First-principles data

When an O atom (bonded to 2 Ga and 1 Zn at 1.82 to 2.07 Å) in low-density a-InGaZnO4 model with ρ = 5.53 g·cm⁻³ (pristine structure from quench run 2) is calculated with LAK on r2SCAN geometries (remark: such values missed their lab check; a learned potential made the glass), the ¹⁷O quadrupole coupling constant (C_Q) is -5.00 MHz.
When an O atom (bonded to 1 In, 1 Ga and 1 Zn at 1.82 to 2.11 Å) in amorphous indium gallium zinc oxide with an atomic ratio of In:Ga:Zn = 2:2:1 (pristine structure from quench run 6) is calculated with DFT (r2SCAN) (remark: such values missed their lab check; a learned potential made the glass), the ¹⁷O quadrupole coupling constant (C_Q) is -3.15 MHz and the quadrupolar asymmetry is 0.34.
When an O atom (bonded to 3 Ga; to 4 Ga without the defect; 2.88 Å from the defect) at an O vacancy holding one H (charge -1; as H on metal; the missing O was bonded to 2 Ga and 2 Zn; nearest metals Ga at 1.4 Å, Ga at 1.7 Å, Ga at 2.1 Å, Ga at 3.0 Å and Ga at 3.6 Å) in amorphous gallium zinc oxide with an atomic Ga:Zn ratio of 5:1 is calculated with DFT (r2SCAN) (remark: such values missed their lab check; a learned potential made the glass; metals trap two of the electrons, and in HSE06 such forms are almost never as stable as charge +1), the ¹⁷O quadrupole coupling constant (C_Q) is 4.63 MHz and the quadrupolar asymmetry is 0.28.
When an O atom (bonded to 1 In and 3 Zn at 1.96 to 2.12 Å) in amorphous indium gallium zinc oxide with an atomic ratio of In:Ga:Zn = 2:1:3 (pristine structure from quench run 1) is calculated with r2SCAN with semicore states (remark: such values missed their lab check; a learned potential made the glass), the ¹⁷O quadrupole coupling constant (C_Q) is 1.63 MHz.
When an O atom (bonded to 2 In and 1 Zn; 3.83 Å from the defect) at interstitial H (charge +1; as a hydroxyl; nearest metals Ga at 2.4 Å, Zn at 2.5 Å, Ga at 3.1 Å, In at 3.2 Å and Zn at 3.7 Å) in amorphous In-Ga-Zn oxide (In:Ga:Zn = 3:2:1) is calculated with DFT (r2SCAN) (remark: such values missed their lab check; a learned potential made the glass), the ¹⁷O quadrupole coupling constant (C_Q) is 6.13 MHz and the quadrupolar asymmetry is 0.65.
When an O atom (bonded to 3 Ga; 3.37 Å from the defect) at an O vacancy holding one H (charge +1; as H on metal; the missing O was bonded to 3 Ga; nearest metals Ga at 1.8 Å, Ga at 2.0 Å, Ga at 2.3 Å, Ga at 3.1 Å and Ga at 3.2 Å) in amorphous-phase Ga2O3 is calculated with DFT (r2SCAN) (remark: such values missed their lab check; a learned potential made the glass), the ¹⁷O quadrupole coupling constant (C_Q) is 6.37 MHz and the quadrupolar asymmetry is 0.22.
When an O atom (neighbours Zn at 1.88 Å (which has 3 O), Zn at 1.97 Å (4 O), Zn at 1.99 Å (4 O), In at 2.25 Å (6 O); 3.62 Å from the defect) at an O vacancy holding one H (charge -1; as H on metal; the missing O was bonded to 1 In and 2 Zn; nearest metals Zn at 1.8 Å, In at 2.1 Å, Zn at 2.8 Å, Zn at 2.8 Å and Zn at 3.0 Å) in amorphous indium gallium zinc oxide with an atomic ratio of In:Ga:Zn = 1:3:6 is calculated with HSE06 on r2SCAN geometries (remark: such values missed their lab check; a learned potential made the glass; it may ionize in a larger cell; metals trap two of the electrons, and in HSE06 such forms are almost never as stable as charge +1), the ¹⁷O quadrupole coupling constant (C_Q) is -1.73 MHz and the quadrupolar asymmetry is 0.87.
We ran r2SCAN with semicore states on an O atom (bonded to 1 In, 1 Ga and 1 Zn at 1.94 to 2.10 Å) in amorphous indium gallium zinc oxide with an atomic ratio of In:Ga:Zn = 2:1:1 (pristine structure from quench run 1) (remark: such values missed their lab check; a learned potential made the glass) and found that its ¹⁷O quadrupole coupling constant (C_Q) is -2.41 MHz.
When an O atom (bonded to 3 Ga; 2.61 Å from the defect) at interstitial H (charge +1; as a hydroxyl; nearest metals Ga at 2.3 Å, Zn at 2.4 Å, Ga at 2.5 Å, Zn at 2.7 Å and Ga at 2.9 Å) in amorphous indium gallium zinc oxide with an atomic ratio of In:Ga:Zn = 1:2:1 is calculated with DFT (r2SCAN) (remark: such values missed their lab check; a learned potential made the glass), the ¹⁷O quadrupole coupling constant (C_Q) is 5.96 MHz and the quadrupolar asymmetry is 0.30.
When an O atom (bonded to 3 In and 1 Zn at 1.97 to 2.18 Å) in amorphous indium gallium zinc oxide with an atomic ratio of In:Ga:Zn = 5:1:6 (pristine structure from quench run 3) is calculated with LAK on r2SCAN geometries (remark: such values missed their lab check; a learned potential made the glass; the sign means little, as η is near 1), the ¹⁷O quadrupole coupling constant (C_Q) is -1.40 MHz.
We ran DFT (r2SCAN) on an O atom (bonded to 4 Zn at 1.93 to 1.99 Å) in amorphous indium gallium zinc oxide with an atomic ratio of In:Ga:Zn = 1:1:4 (pristine structure from quench run 4) (remark: such values missed their lab check; a learned potential made the glass) and found that its ¹⁷O quadrupole coupling constant (C_Q) is -2.55 MHz and its quadrupolar asymmetry is 0.62.
We ran DFT (r2SCAN) on an O atom (bonded to 2 In and 1 Ga; to 2 In, 1 Ga and 1 Zn without the defect; 3.33 Å from the defect) at an O vacancy holding one H (charge -1; as H on metal; the missing O was bonded to 1 In, 1 Ga and 2 Zn; nearest metals Zn at 1.9 Å, Zn at 1.9 Å, In at 2.5 Å, Ga at 2.9 Å and In at 3.4 Å) in amorphous indium gallium zinc oxide with an atomic ratio of In:Ga:Zn = 1:1:2 (remark: such values missed their lab check; a learned potential made the glass; it may ionize in a larger cell; metals trap two of the electrons, and in HSE06 such forms are almost never as stable as charge +1; includes a lasting rearrangement of the glass) and found that its ¹⁷O quadrupole coupling constant (C_Q) is 4.49 MHz and its quadrupolar asymmetry is 0.85.
When an O atom (bonded to 3 In and 1 Zn at 2.06 to 2.21 Å) in amorphous indium gallium zinc oxide with an atomic ratio of In:Ga:Zn = 4:2:3 (pristine structure from quench run 5) is calculated with HSE06 on r2SCAN geometries (remark: such values missed their lab check; a learned potential made the glass), the ¹⁷O quadrupole coupling constant (C_Q) is -2.04 MHz.
When an O atom (bonded to 3 Ga at 1.86 to 1.89 Å) in amorphous In-Ga oxide (In:Ga = 1:5) (defect-free, quenched sample 2) is calculated with DFT (r2SCAN) (remark: such values missed their lab check; a learned potential made the glass), the ¹⁷O quadrupole coupling constant (C_Q) is 4.99 MHz and the quadrupolar asymmetry is 0.49.
When an O atom (bonded to 1 In, 1 Ga and 1 Zn at 1.83 to 2.25 Å) in amorphous indium gallium zinc oxide with an atomic ratio of In:Ga:Zn = 3:1:2 (pristine structure from quench run 6) is calculated with HSE06 on r2SCAN geometries (remark: such values missed their lab check; a learned potential made the glass), the ¹⁷O quadrupole coupling constant (C_Q) is 5.47 MHz.
We ran DFT (r2SCAN) on an O atom (bonded to 1 In and 2 Ga; to 2 In and 1 Ga without the defect; 2.92 Å from the defect) at interstitial H (charge -1; as a hydroxyl; nearest metals Ga at 2.5 Å, In at 2.6 Å, In at 2.9 Å, Ga at 3.0 Å and In at 3.1 Å) in amorphous indium gallium oxide with an atomic In:Ga ratio of 3:1 (remark: such values missed their lab check; a learned potential made the glass; metals trap two of the electrons, and in HSE06 such forms are almost never as stable as charge +1) and found that its ¹⁷O quadrupole coupling constant (C_Q) is 5.47 MHz and its quadrupolar asymmetry is 0.31.